Within r²SCAN, Zr6GaBi2 [P-62m] is found to have an imaginary part of the interband dielectric function at 3 eV of 15 and an imaginary part of the interband dielectric function at 5 eV of 7.9.
Within r²SCAN, erbium pyrogermanate (Er2Ge2O7) is found to have a n(Er 5d) per atom summed over filled states of 1.1, an occupied Er 5d band center relative to the valence band maximum of -2.38 eV, a n(Ge 4s) per atom summed over filled states of 0.5, an occupied Ge 4s band center relative to the valence band maximum of -6.58 eV, a n(Ge 4p) per atom summed over filled states of 1.0 and an occupied Ge 4p band center relative to the valence band maximum of -3.51 eV.